DFT results

Formula, Case, Method, Remark, Average initial-state O 1s BE shift vs. the same atoms in the defect-free cell [eV]
non-crystalline In-Ga oxide of metal composition In:Ga = 1:5, "12 O atoms (those within 4 Å of the defect) at an O vacancy holding one H (charge +1; as H on metal; the missing O was bonded to 4 Ga; nearest metals Ga at 1.9 Å, Ga at 2.1 Å, Ga at 2.5 Å, Ga at 2.7 Å and Ga at 3.0 Å)", r2SCAN, "not checked against measurements; a learned potential made the glass; the structure isn't a minimum in HSE06; includes a lasting rearrangement of the glass; without the cell's charged background, about 0.2 eV higher per unit of positive charge", -0.02
amorphous Ga-Zn oxide (Ga:Zn = 2:1), "12 non-hydroxyl O atoms (those within 4 Å of the defect) at interstitial H (charge -1; as a hydroxyl; nearest metals Ga at 2.4 Å, Ga at 2.6 Å, Ga at 2.8 Å, Ga at 2.9 Å and Ga at 3.1 Å)", r2SCAN, "not checked against measurements; a learned potential made the glass; metals trap two of the electrons; without the cell's charged background, about 0.2 eV higher per unit of positive charge", -0.04
amorphous In-Ga-Zn-O (In:Ga:Zn = 1:1:4), "11 O atoms (those within 4 Å of the defect) at an O vacancy (charge 0; the missing O was bonded to 2 Ga and 2 Zn; nearest metals Ga at 1.5 Å, Ga at 1.6 Å, Zn at 2.5 Å, Zn at 2.8 Å and Zn at 3.3 Å)", r2SCAN, not checked against measurements; a learned potential made the glass; includes a lasting rearrangement of the glass, -0.09
non-crystalline In-Zn oxide of metal composition In:Zn = 2:1, "12 non-hydroxyl O atoms (those within 4 Å of the defect) at interstitial H (charge +1; as a hydroxyl; nearest metals In at 2.6 Å, In at 2.6 Å, In at 2.9 Å, In at 3.4 Å and In at 3.5 Å)", r2SCAN, "not checked against measurements; a learned potential made the glass; without the cell's charged background, about 0.2 eV higher per unit of positive charge", 0.10